Calculated properties

Task: estimate the PBEsol result for the band of the bend of OH bonded to three La (the highest in wavenumber of 4 such; one mode per cell) at the reacting site before the step O-H* + HfCl4 → O-HfCl3* + HCl on hydroxylated hexagonal La2O3(0001), with 10.0 OH per nm² (1.2 nm² cell) (remark: not checked against measurements; one of several forms of this termination; rough, from few k-points).
Answer: integrated IR absorption intensity per cell, summed over both in-plane polarisations 95 km/mol

Q: What does r2SCAN give for an O atom (bonded to 2 In and 1 Ga; 2.98 Å from the defect) at an O vacancy (charge 0; the missing O was bonded to 3 In and 1 Ga; nearest metals Ga at 1.7 Å, In at 1.9 Å, In at 2.4 Å, In at 2.9 Å and In at 3.5 Å) in amorphous indium gallium zinc oxide with an atomic ratio of In:Ga:Zn = 10:1:1 (remark: such values missed their lab check; a learned potential made the glass; the sign means little, as η is near 1)?
A: The NQCC C_Q for ¹⁷O is -2.97 MHz and the EFG asymmetry parameter η is 0.93.